| Crystal | Space group | Case | Functional | Remark | Effective mass of electrons [mₑ] | measured |
|---|---|---|---|---|---|---|
| monoclinic Si2GeO6 | No. 5 | +0.8% biaxial strain in the (001) plane | GLLB-SC | - | 0.58 | - |
| orthorhombic ScPb2NbO6 | No. 25 | -1% biaxial strain in the (010) plane | mBJ | doubtful | 1.21 | - |
| monoclinic ordered In0.6Al0.4As | No. 8 | - | PBE | doubtful: the gap is so narrow that the bands may be inverted | 0.02 | - |
| trigonal Tl2AgInCl6 | No. 164 | - | PBE | - | 0.98 | - |
| 15R-SiC | No. 160 | +1.5% biaxial strain in the (0001) plane, other dimensions held | BLYP | - | 0.37 | unstrained SiC (15R, R3m): electron mass 1 m_e |
| monoclinic AlIn2Ga3N6 | No. 8 | +1% uniaxial strain along [100] | WC | - | 0.12 | - |
| RbLiMgF4 | P4/mmm | at 8 GPa | PBEsol | - | 0.57 | - |
| SnTeSeO8 | P3m1 | - | PBE | - | 0.34 | - |